formula	space group	system	experiment	functional	result
Ba3B2Sn3O12	#189	on the lattice of Ba3B2Ti3O12	-	DSH	theoretical E_g (direct) 7.024 eV
beta-GaS	#194	+3% uniaxial strain along [11-20]	unstrained GaS (P63/mmc): smallest direct gap = 2.8 eV (298 K, approximate one-photon absorption edge)	HSE06+D3	theoretical E_g (direct) 2.486 eV; strain energy per atom 6.289 meV per atom; uniaxial tensile stress (negative in compression) 2.947 GPa